Formula  Symmetry  Functional  Remark  Energy of mixing from MgGeN2 and MgSnN2 in the Pna21 structure [meV/atom]
monoclinic Mg2SnGeN4  Pc, no. 7  rev-vdW-DF2  doubtful: it includes the strain energy of another functional's geometry  4.685